First-principles data

r²SCAN+SOC run on C1 Hf2 (Fd-3m), (110) facet, 8.1 Å thick (remark: doubtful: it includes the strain energy of another functional's geometry) finished: specific surface energy = 3.05 J/m^2
PET-MAD-S 1.6 (machine-learned potential) run on Au1 Ba1 Ge2 (Cmcm) finished: volume = 24.6 Å³ per atom
r²SCAN+rVV10 run on Tl3CoCl5 (I4/mcm), neutral Tl vacancy (10-fold site), 36-atom cell, from the pure elements (remark: doubtful: it includes the strain energy of another functional's geometry) finished: E_f = 2.51 eV
r2SCAN meta-GGA run on O5 Si1 W1 (C2/c), substitutional vanadium on the Si site, on 1 of 4 sublattice sites finished: calculated widest gap in the density of states around EF = 2.407 eV, calculated occupied-unoccupied gap = 0.000 eV
r2SCAN meta-GGA run on Ca2 Cu4 Mg1 (I4/mcm) finished: electronic DOS in a window of about ±0.4 eV centered on the Fermi energy = 0.448 states/eV per atom
HISS run on Ga3SeS2 (Cm), sheet, 2 layers (remark: doubtful) finished: conduction band minimum below the vacuum level = 3.27 eV
OFR2 run on Ir3 O8 W1 (Immm) (remark: doubtful: it includes the strain energy of another functional's geometry) finished: excess enthalpy over a mechanical mixture of P42/mnm IrO2 and P42/mnm WO2 = -18.71 meV per atom
r2SCAN meta-GGA run on Ir2 Pd1 Zn4 (I4/mmm), neutral Pd self-interstitial (Pd_i), 28-site supercell finished: electronic DOS in a window of about ±0.4 eV centered on the Fermi energy = 0.257 states/eV per atom
r2SCAN meta-GGA run on Ca2 Ir1 N2 Pd1 (Pmmm) finished: electronic DOS in a window of about ±0.4 eV centered on the Fermi energy = 0.389 states/eV per atom
DFT-LDA run on YCu2Ga2 (P4/nmm) finished: lowest zone-center optical phonon frequency (negative if imaginary) = 64.60 cm⁻¹
SevenNet-0 (machine-learned potential) run on Co1 Ge6 Mg7 O21 (R-3), dopant pair: middle finished: E(pair) − E(isolated defects) = 0.678 eV
MS0 run on As2 Ga6 N1 P3 (Pm) finished: calculated occupied-unoccupied gap = 0.000 eV
HSEsol run on Au1 O2 Y1 (R-3m), neutral Au-site vacancy (V_Au), 28-site supercell finished: calculated widest gap in the density of states around EF = 3.737 eV, calculated occupied-unoccupied gap = 0.000 eV, total spin moment per cell = 1 μ_B, maximum atom-resolved spin moment = 0.138 μ_B
vdW-DF-cx run on As4 La5 S1 (I4/mmm), (110) facet, 12.1 Å thick finished: work function = 3.07 eV
HSE06 hybrid DFT run on Cu1 Ge4 Pt3 Y2 (P-4m2), neutral Y antisite on the Pt site (Y_Pt) (5-fold site), 30-atom supercell, elemental reference states (remark: doubtful: it includes the strain energy of another functional's geometry) finished: E_f = 3.16 eV
MACE-MPA-0 (machine-learned potential) run on La5Rh2Ge (Fmmm), Ga substituting for Ge, 1 in 4 finished: substitution energy E_sub = 0.54 eV
HSEsol run on Fe5 Ge3 (P6_3/mcm), substitutional Co on the Fe site (Co_Fe) (8-fold site), on 1 of 20 sublattice sites finished: electronic DOS in a window of about ±0.4 eV centered on the Fermi energy = 0.338 states/eV per atom, spin polarization around the Fermi energy = -31.90 %, maximum atom-resolved spin moment = 3.094 μ_B
HSE06 hybrid DFT run on Au1 Ti4 Zn1 (P4/mmm), (110) facet, 8.5 Å thick finished: electronic DOS in a window of about ±0.2 eV centered on the Fermi energy = 0.785 states/eV per atom
DFT (PBEsol) run on Bi1 O2 (C2/c), (110) facet, 10.7 Å thick finished: specific surface energy = 0.94 J/m^2
EAM (force field) run on Mo2 Ta3 W2 (P-1), (001) facet, 11.9 Å thick finished: specific surface energy = 2.68 J/m^2
HISS run on Al1 Mg2 Na1 S4 (I-42m), (100) facet, 9.0 Å thick finished: calculated E_gap = 3.45 eV
DFT (PBEsol) run on Co1 Fe3 Mn1, (010) surface slab, film thickness ~8 Å, plane indexed on the ordered lattice finished: electronic DOS in a window of about ±0.2 eV centered on the Fermi energy = 1.265 states/eV per atom, spin polarization around the Fermi energy = 13.31 %, maximum atom-resolved spin moment = 2.484 μ_B
DFT (PBEsol) run on MnAuAg (I4mm) finished: formation energy = 0.06 eV atom⁻¹
DFT (PBEsol) run on La2Cu3MnGe4 (P-4m2), neutral Mn-on-Ge antisite (site 1 of 3), 30-atom cell, from the pure elements finished: E_f = 1.50 eV
HSE06 hybrid DFT run on Cd4 Te5 Zn1 (Cm) finished: calculated widest gap in the density of states around EF = 1.595 eV, calculated occupied-unoccupied gap = 1.595 eV; vs experiment: Cd0.8Zn0.2Te (alloy, F-43m): optical gap 1.57 eV (300 K, transmission cut-on energy, optical transmission)
r2SCAN meta-GGA run on Mo1 S2 Se2 W1 (C2/m), two-dimensional (2D) nanosheet, thickness of 2 layers finished: conduction band minimum below the vacuum level = 4.37 eV
DFT-LDA run on Sb2 Se3 (P2_1/m), (010) facet, 6.0 Å thick finished: calculated E_gap = 1.03 eV; vs experiment: bulk Sb2 Se3 (Pnma): band gap 1.15 eV
r²SCAN+D3(BJ)-ATM run on δ′-NbN (P6_3/mmc), substitutional Cu on the Nb site (Cu_Nb), on 1 of 18 sublattice sites finished: substitution energy E_sub = 3.72 eV
HSE06 hybrid DFT run on Al1 Co1 Nb1 (Amm2), neutral Al antisite on the Co site (Al_Co) (site 2 of 3), 36-site supercell finished: electronic DOS in a window of about ±0.4 eV centered on the Fermi energy = 0.570 states/eV per atom
HSE12 run on Fe10 Si1 (C2/m) finished: electronic DOS in a window of about ±0.4 eV centered on the Fermi energy = 0.370 states/eV per atom, spin polarization around the Fermi energy = -42.19 %, maximum atom-resolved spin moment = 3.056 μ_B
DFT (PBEsol) run on Al1 In4 P4 Sb1 (Imm2) (remark: doubtful: the gap is so narrow that the bands may be inverted) finished: electron effective mass m* = 0.05 m_e
r2SCAN meta-GGA run on Bi1 Sc1 Zr1 (P4/nmm), (001) facet, 7.9 Å thick finished: work function = 2.81 eV